{"formula": "Zr3InC (zirconium indium carbide)", "sg": "Pm-3m", "xc": "HSE03", "remark": "without LO-TO splitting", "top zone-centre optical mode [1/cm]": 571}